| Crystal | Symmetry | Functional | Result |
|---|---|---|---|
| calcium lanthanum platinum silicide CaLaPt$_{2}$Si$_{2}$ | P$\bar{3}$m1 | DFT (r2SCAN) | ħω_p 4.69 eV; rms electron group velocity at E$_{F}$ 4.73 ×10⁵ m/s; ρ$_{0}$ × λ 13.3 ×10⁻¹⁶ Ω m²; smallest intraband plasma frequency 1.99 eV; maximum plasma frequency 5.57 eV; ρ × λ (best axis) 10.1 ×10⁻¹⁶ Ω m² |
| Sc3Cr2Mn7 | C2 | DFT (r2SCAN) | ħω_p 1.03 eV; rms electron group velocity at E$_{F}$ 0.92 ×10⁵ m/s; ρ$_{0}$ × λ 47.3 ×10⁻¹⁶ Ω m²; smallest intraband plasma frequency 0.84 eV; maximum plasma frequency 1.18 eV; ρ × λ (best axis) 36.2 ×10⁻¹⁶ Ω m² |
| Sc2Pd6Al | R-3m | DFT (r2SCAN) | ħω_p 4.79 eV; rms electron group velocity at E$_{F}$ 6.91 ×10⁵ m/s; ρ$_{0}$ × λ 15.3 ×10⁻¹⁶ Ω m²; smallest intraband plasma frequency 3.83 eV; maximum plasma frequency 6.28 eV; ρ × λ (best axis) 9.06 ×10⁻¹⁶ Ω m² |
| Th4Sb3N4 | Amm2 | DFT (r2SCAN) | ħω_p 2.94 eV; rms electron group velocity at E$_{F}$ 7.48 ×10⁵ m/s; ρ$_{0}$ × λ 45.0 ×10⁻¹⁶ Ω m²; smallest intraband plasma frequency 0.45 eV; maximum plasma frequency 3.69 eV; ρ × λ (best axis) 27.9 ×10⁻¹⁶ Ω m² |
| intermetallic MgCuAgAl | F$\bar{4}$3m | DFT (r2SCAN) | ħω_p 7.67 eV; rms electron group velocity at E$_{F}$ 13.1 ×10⁵ m/s; ρ$_{0}$ × λ 11.1 ×10⁻¹⁶ Ω m² |
| intermetallic Rh$_{5}$AgZn$_{6}$ | Immm | DFT (r2SCAN) | ħω_p 4.99 eV; rms electron group velocity at E$_{F}$ 5.75 ×10⁵ m/s; ρ$_{0}$ × λ 12.9 ×10⁻¹⁶ Ω m²; smallest intraband plasma frequency 4.60 eV; maximum plasma frequency 5.53 eV; ρ × λ (best axis) 11.1 ×10⁻¹⁶ Ω m² |
| MnICl$_{3}$ | P2$_{1}$/c | r²SCAN+U+rVV10 | ħω_p 0.66 eV; rms electron group velocity at E$_{F}$ 1.37 ×10⁵ m/s; ρ$_{0}$ × λ 170 ×10⁻¹⁶ Ω m²; smallest intraband plasma frequency 0.37 eV; maximum plasma frequency 0.90 eV; ρ × λ (best axis) 93.8 ×10⁻¹⁶ Ω m² |
| tungsten ruthenium phosphide WRuP | Pnma | DFT (r2SCAN) | ħω_p 3.25 eV; rms electron group velocity at E$_{F}$ 2.81 ×10⁵ m/s; ρ$_{0}$ × λ 14.0 ×10⁻¹⁶ Ω m²; smallest intraband plasma frequency 2.88 eV; maximum plasma frequency 3.63 eV; ρ × λ (best axis) 11.2 ×10⁻¹⁶ Ω m² |
| Zr5Si2Te | I4/mcm | DFT (r2SCAN) | ħω_p 2.61 eV; rms electron group velocity at E$_{F}$ 2.77 ×10⁵ m/s; ρ$_{0}$ × λ 21.9 ×10⁻¹⁶ Ω m²; smallest intraband plasma frequency 2.60 eV; maximum plasma frequency 2.62 eV; ρ × λ (best axis) 20.6 ×10⁻¹⁶ Ω m² |
| intermetallic Ti$_{5}$Rh$_{6}$Al | Immm | DFT (r2SCAN) | ħω_p 3.48 eV; rms electron group velocity at E$_{F}$ 3.22 ×10⁵ m/s; ρ$_{0}$ × λ 14.7 ×10⁻¹⁶ Ω m²; smallest intraband plasma frequency 2.05 eV; maximum plasma frequency 4.95 eV; ρ × λ (best axis) 8.06 ×10⁻¹⁶ Ω m² |
| intermetallic NiIr$_{2}$ | Cmcm | DFT (r2SCAN) | ħω_p 4.25 eV; rms electron group velocity at E$_{F}$ 2.84 ×10⁵ m/s; ρ$_{0}$ × λ 8.54 ×10⁻¹⁶ Ω m²; smallest intraband plasma frequency 3.78 eV; maximum plasma frequency 4.88 eV; ρ × λ (best axis) 6.28 ×10⁻¹⁶ Ω m² |
| intermetallic Hf$_{6}$ZnSn$_{2}$ | P$\bar{6}$2m | DFT (r2SCAN) | ħω_p 3.15 eV; rms electron group velocity at E$_{F}$ 3.41 ×10⁵ m/s; ρ$_{0}$ × λ 17.5 ×10⁻¹⁶ Ω m²; smallest intraband plasma frequency 1.90 eV; maximum plasma frequency 4.75 eV; ρ × λ (best axis) 7.76 ×10⁻¹⁶ Ω m² |
| intermetallic YZrIn$_{2}$ | Pmmm | DFT (r2SCAN) | ħω_p 3.73 eV; rms electron group velocity at E$_{F}$ 5.02 ×10⁵ m/s; ρ$_{0}$ × λ 19.6 ×10⁻¹⁶ Ω m²; smallest intraband plasma frequency 2.83 eV; maximum plasma frequency 4.38 eV; ρ × λ (best axis) 13.9 ×10⁻¹⁶ Ω m² |
| lanthanum osmium oxide La$_{4}$Os$_{6}$O$_{19}$ | I23 | DFT (r2SCAN) | ħω_p 0.20 eV; rms electron group velocity at E$_{F}$ 1.11 ×10⁵ m/s; transport spin polarization -99 % |
| intermetallic CaAg$_{4}$In$_{4}$ | I4/m | DFT (r2SCAN) | ħω_p 5.15 eV; rms electron group velocity at E$_{F}$ 8.68 ×10⁵ m/s; ρ$_{0}$ × λ 16.8 ×10⁻¹⁶ Ω m²; smallest intraband plasma frequency 4.56 eV; maximum plasma frequency 6.17 eV; ρ × λ (best axis) 11.8 ×10⁻¹⁶ Ω m² |
| ZrNbPt4 | C2/m | DFT (r2SCAN) | ħω_p 4.50 eV; rms electron group velocity at E$_{F}$ 6.60 ×10⁵ m/s; ρ$_{0}$ × λ 16.9 ×10⁻¹⁶ Ω m²; smallest intraband plasma frequency 4.04 eV; maximum plasma frequency 4.76 eV; ρ × λ (best axis) 15.1 ×10⁻¹⁶ Ω m² |
| intermetallic Hf$_{4}$Fe$_{5}$Al | P4/mmm | DFT (r2SCAN) | ħω_p 3.11 eV; rms electron group velocity at E$_{F}$ 4.44 ×10⁵ m/s; ρ$_{0}$ × λ 24.4 ×10⁻¹⁶ Ω m²; smallest intraband plasma frequency 1.25 eV; maximum plasma frequency 3.71 eV; ρ × λ (best axis) 17.6 ×10⁻¹⁶ Ω m² |
| gadolinium rhodium silicide GdRhSi | Pnma | DFT (r2SCAN) | ħω_p 2.30 eV; rms electron group velocity at E$_{F}$ 2.95 ×10⁵ m/s; ρ$_{0}$ × λ 29.6 ×10⁻¹⁶ Ω m²; smallest intraband plasma frequency 1.74 eV; maximum plasma frequency 2.82 eV; ρ × λ (best axis) 19.3 ×10⁻¹⁶ Ω m² |
| NiAs-type MnSb | P6$_{3}$/mmc | DFT (r2SCAN) | ħω_p 4.88 eV; rms electron group velocity at E$_{F}$ 6.92 ×10⁵ m/s; ρ$_{0}$ × λ 15.8 ×10⁻¹⁶ Ω m²; smallest intraband plasma frequency 4.82 eV; maximum plasma frequency 5.00 eV; ρ × λ (best axis) 14.3 ×10⁻¹⁶ Ω m² |
| intermetallic Ag$_{5}$In$_{3}$ | C2/c | DFT (r2SCAN) | ħω_p 6.25 eV; rms electron group velocity at E$_{F}$ 10.7 ×10⁵ m/s; ρ$_{0}$ × λ 14.3 ×10⁻¹⁶ Ω m²; smallest intraband plasma frequency 5.97 eV; maximum plasma frequency 6.51 eV; ρ × λ (best axis) 13.4 ×10⁻¹⁶ Ω m² |
| yttrium rhodium sulfide Y$_{6}$Rh$_{2}$S | P2$_{1}$/c | DFT (r2SCAN) | ħω_p 1.73 eV; rms electron group velocity at E$_{F}$ 1.76 ×10⁵ m/s; ρ$_{0}$ × λ 31.8 ×10⁻¹⁶ Ω m²; smallest intraband plasma frequency 1.47 eV; maximum plasma frequency 1.96 eV; ρ × λ (best axis) 25.6 ×10⁻¹⁶ Ω m² |
| WMn4Ru | F-43m | DFT (r2SCAN) | ħω_p 2.53 eV; rms electron group velocity at E$_{F}$ 1.92 ×10⁵ m/s; ρ$_{0}$ × λ 16.3 ×10⁻¹⁶ Ω m² |
| Hf$_{2}$Nb$_{4}$C$_{3}$P$_{3}$ | C2/c | DFT (r2SCAN) | ħω_p 3.38 eV; rms electron group velocity at E$_{F}$ 4.96 ×10⁵ m/s; ρ$_{0}$ × λ 22.2 ×10⁻¹⁶ Ω m²; smallest intraband plasma frequency 3.08 eV; maximum plasma frequency 3.53 eV; ρ × λ (best axis) 20.1 ×10⁻¹⁶ Ω m² |
| intermetallic Sc$_{2}$Zn$_{2}$In | P4/mbm | DFT (r2SCAN) | ħω_p 3.70 eV; rms electron group velocity at E$_{F}$ 4.29 ×10⁵ m/s; ρ$_{0}$ × λ 16.1 ×10⁻¹⁶ Ω m²; smallest intraband plasma frequency 2.76 eV; maximum plasma frequency 5.08 eV; ρ × λ (best axis) 8.43 ×10⁻¹⁶ Ω m² |